DFT results

formula & space group & theory & remark & result \\
\hline
C10H6Cu2N4 & C2/c & r²SCAN+rVV10 & - & Bader volume averaged over Cu sites 14.6 Å3; Bader volume averaged over C sites 11.0 Å3; Bader volume averaged over N sites 15.5 Å3; Bader volume averaged over H sites 6.2 Å3 \\
C6H2N3O7Tl & P2_1/c & r²SCAN+rVV10 shifted to the HSE06 gap & - & optical absorption edge at 1 μm⁻¹ (direct transitions only) 2.84 eV; calculated absorption onset relative to the band gap 0.06 eV; optical absorption edge at 10 μm⁻¹ (direct transitions only) 2.90 eV; direct contribution to the absorption coefficient at 589 nm 0.00 per μm; η_max of an ideal 0.5 μm thick solar cell (direct transitions only) 6.4 % \\
RbLiGa2Br8 (rubidium lithium gallium bromide) & R-3 & r²SCAN+rVV10 & - & energy above the convex hull 1 meV atom⁻¹; cohesive energy 2.99 eV atom⁻¹; ρ_calc 4.04 g/cc \\
Y-Ag-Al compound Y3Ag3Al8 & Immm & r2SCAN meta-GGA & metallic, and in good metals electrons carry most of the heat & bulk-to-shear modulus ratio 1.62; longitudinal elastic wave velocity (vl) 5.71 km/s; shear wave velocity 3.33 km/s; mean sound velocity vm 3.69 km/s; Debye temp. 409 K; minimum lattice thermal conductivity κ_min 0.96 W/m-K \\